Simulation summary

Within harmonic transition-state theory on RPBE//rev-vdW-DF2, the reaction MoH2(EtCp)2* → MoH2(cyclo[C(CHCH3)CHCHCHCH])(EtCp)* + H* on Mo(110) precovered with 9.1 NH per nm² (1.75 nm² cell) (remark: the layer rearranges into a higher form than its reference, and a lower one may exist; an adsorbate's ring lies on the surface, and has nearly left its metal; the layer has a lower arrangement that the search missed; may be too fast, as any rise to the separated fragments isn't counted; the reactant is unbound in this method, so this means little) is found to have a log10(k1/s⁻¹), forward step, T = 200 °C of 5.7, a log10(k1/s⁻¹), forward step, T = 300 °C of 6.9 and a log10(k1/s⁻¹), forward step, T = 400 °C of 7.7.
Y diffusion via vacancies in ZrN (space group Fm3̄m, cubic) (on Zr's site, paired with a vacancy of Zr) was studied in RPBE on r²SCAN geometries (remark: the same calculation in r2SCAN missed its lab check), where its extrinsic diffusion activation energy (fixed vacancy concentration) equals 4.06 eV.
Within DFT-HSE06, an O atom (bonded to 1 H at 0.97 Å and 2 In at 2.10 to 2.22 Å; bonded to the added H; 3.0 Å into the amorphous In2O3 from the interface) at Al on In's site with added H (charge +1; 3.5 Å into the amorphous In2O3 from the interface) in a stack of amorphous HfO₂ on an amorphous In₂O₃ substrate (remark: one small model of the interface; includes a wider rearrangement of the stack) is found to have a net charge on O from ground-state IAO population analysis of -0.77 e.
FE KNbO₃ (tetragonal, P4mm, (001) orientation) contacted on both sides by TiN(001) electrodes shorted together (17 cation planes thick, ending in KO, rock-salt TiN strained to fit the film, started as one domain, polarity named as it started) was studied in r²SCAN+rVV10 (remark: not checked against measurements; the electrode is strained by up to 6.0%; the film split into two opposed domains, so its polarization and field are only means; carriers spilled into the film in r2SCAN+rVV10, so barriers and fields reflect a pinned band edge, not the interface), where its zero-field polarization along the film normal for the mid-film geometry equals 8.6 μC cm⁻².
Within DFT-PBEsol, wurtzite-structure AlN containing 16.7 at.% indium and 16.7 at.% lanthanum relative to total cations (stress-free, one quasi-random Al32In8La8N48 cell, uniform polarization reversal through the layered hexagonal structure) (remark: the same calculation in r2SCAN+rVV10 missed its lab check; real films switch at far lower fields) is found to have an intrinsic coercive field from the maximum slope of the switching path, forward of 30.6 MV/cm and a backward intrinsic coercive field (maximum-slope estimate from the switching path) of 32.7 MV/cm.
Within r²SCAN+rVV10, the reaction GeCl4(g) + H* → GeCl3* + HCl(g) (exchange with a surface group; the two bonds swap partners) at a surface Sn atom next to Ge on Ge(001)-2x1:H (2.56 nm² cell) (remark: not checked against measurements) is found to have an overall reaction energy, from separated reactants to separated products of -0.53 eV.
Within PBEsol with a finer k-mesh on r²SCAN+rVV10 geometries, a slab of Pca2_1 Hf₀.₅Zr₀.₅O₂(111) in contact on both sides with the (111) surface of short-circuited rhodium electrodes (6 cation planes thick, ordered alloy, fcc Rh strained to fit the film, abrupt single-domain model, polarization counted from cubic fluorite, with 1/2 O removed for each outermost cation at its top interface, polarized away from the top interface) (remark: not checked against measurements; includes any change in the interface's reconstruction) is found to have an uncorrected oxygen removal energy at the stoichiometric interface with respect to O₂ at 0 K of 3.09 eV per O removed.
The reaction Sr-O + NH3 → Sr-NH2 + H-O of one molecule with one Sr-O bond in SrTiO₃ in the amorphous state (at one 2.5 Å bond picked as typical, with the attacked Sr bonded to 8 O, and the leaving O to 1 Ti and 4 Sr at angles of 87°, 95°, 104° and 105° to the bond) was studied in transition-state theory on r²SCAN+rVV10 (remark: not checked against measurements; a learned potential made the glass; other bonds change too; the search is unsure in glasses with a metal; the attacked bond doesn't fully break; no tunnelling or back reaction), where its base-10 logarithm of the per-bond reaction rate in s⁻¹ under equilibrium with the gas phase (p = 1 bar, T = 400 °C) equals -8.0 and its base-10 logarithm of the per-bond reaction rate in s⁻¹ under equilibrium with the gas phase (p = 1 bar, T = 900 °C) equals -2.4.